Simulation summary

With DFT (r2SCAN), we obtain for TiSi₅C₆ [P3m1] an electron band mass of 1.05 m_0. With SCAN+rVV10, we obtain for Te₄AsP₃Se₂ [Cm] an electron band mass of 0.14 m_0. Calculations on Cs₃RbCu₂P₂ [Pm] with rev-vdW-DF2 yield an electron band mass of 0.38 m_0. Calculations on K₃LuBr₆ [C2/m] with rev-vdW-DF2 yield an electron band mass of 0.37 m_0. With DFT (PBEsol), we obtain for RbTlInNbTe4 [I222] an electron band mass of 0.76 m_0. Calculations on SnTaNbO₆ [Cm] with DFT (r2SCAN) yield an electron band mass of 1.05 m_0. Calculations on CsLiAg₂Te₂ [P3̄m1] with DFT (PBEsol) yield an electron band mass of 0.11 m_0. With DFT (PBEsol), we obtain for CuGeNO [Pmc2₁] an electron band mass of 0.54 m_0.